{"compound": "Ti3GeO8", "space_group": "C222", "system": "temperature: 300", "method": "Boltzmann equation in PET-MAD, on a structure that the potential relaxed and DFT didn't", "wave-like tunneling fraction of κ_L at 300 K from the Boltzmann transport equation with a machine learning potential [%]": 10.37, "4ph share of the total scattering rate of heat-carrying phonons at 300 K (phonon BTE with an ML potential) [%]": 7.9, "Λ at κ_cum/κ_L = 0.5 (MLP-based phonon BTE, 300 K) [nm]": 23.2, "lattice thermal conductivity along the a axis at 300 K from the Boltzmann transport equation with a machine learning interatomic potential [W m-1 K-1]": 10.30, "BTE-calculated LTC along the b axis at 300 K using a machine-learning force field (MLFF) [W m-1 K-1]": 5.92, "MLIP-based BTE lattice thermal conductivity along c at 300 K [W m-1 K-1]": 10.11}
{"compound": "LaBi4Fe5O15", "space_group": "P1", "method": "r2SCAN+U", "atomic volume [Å³ per atom]": 12.4}
{"compound": "potassium chloride (KCl)", "method": "r2SCAN+rVV10", "formation energy [eV per atom]": -2.29, "experiment": "formation enthalpy = -104.4 kcal/mol (from solid metal and gaseous halogen)"}
{"compound": "La2InSb4", "space_group": "P-4m2", "method": "r2SCAN+rVV10, for the best-conducting or the mean polarisation", "remark": "above a zero of ε1 at 1.47 eV that is too damped to count", "lowest plasmon energy for the most conductive or the average polarisation [eV]": 13.71}
{"compound": "AlRuO4", "space_group": "P21/c", "method": "DFT (r2SCAN)", "total magnetic moment per atom [μ_B/atom]": 0.00}
{"compound": "AlGeO3", "space_group": "P-31m", "method": "HSEsol", "theoretical smallest direct gap [eV]": 5.18, "mass per unit volume [g/cc]": 4.29, "formation energy ΔE_cp relative to the most competing phases [meV per atom]": 20}
{"compound": "defect chalcopyrite zinc gallium telluride", "method": "hybrid DFT (HSE06)", "lattice contribution to the thermal conductivity at 300 K, maximum over all directions (Boltzmann transport, HSE06) [W m-1 K-1]": 5.99}
{"compound": "WCoB", "space_group": "Pnma", "method": "DFT (r2SCAN)", "mass per unit volume [g/cc]": 13.94, "formation energy ΔE_cp relative to the most competing phases [meV per atom]": -18, "cohesion energy [eV per atom]": 6.65, "DOS at the Fermi level [per eV per atom]": 0.20, "experiment": "density = 13.69 g/cm³"}
{"compound": "Ti2AlN MAX phase", "method": "DFT (r2SCAN)", "hyperbolic bandwidth [eV]": 0.00, "C* value in CIELAB colour space": 6, "lightness L*": 74, "CIELAB red–green component": -3, "color coordinate b*": -5, "smallest principal plasma frequency ħω_p [eV]": 3.42}
{"compound": "Ba2InO3I", "space_group": "P4/nmm", "method": "r2SCAN+rVV10", "Λ_50 at 300 K (phonon BTE, r2SCAN) [nm]": 16.3, "mean κ_lat at 300 K with no phonon–isotope scattering (r2SCAN phonon BTE) [W m-1 K-1]": 1.81, "four-phonon scattering rate of heat-carrying phonons normalized to their total rate at 300 K (Boltzmann equation, r2SCAN functional) [%]": 16.3, "lattice thermal conductivity along the most conductive direction at 300 K (BTE, r2SCAN) [W m-1 K-1]": 2.42}
{"compound": "Mn3Sn2", "space_group": "Pnma", "method": "r2SCAN+DMFT at 600 K with a fixed double counting", "daylight transmittance of a 10 nm film of the metal from dynamical mean-field theory [%]": 22, "E_g from paramagnetic DMFT optics [eV]": 0.0, "∫σ_DMFT(ω)dω/∫σ_band(ω)dω for ħω below 0.5 eV [%]": 72, "DMFT absorption coefficient at 5000 nm [per μm]": 19.7, "DMFT reflectance at 5000 nm [%]": 78, "DMFT solar absorptance of a flat surface [%]": 44.6}
{"compound": "MnCrF5", "space_group": "C2/c", "method": "r2SCAN+U", "formation energy [eV per atom]": -2.98}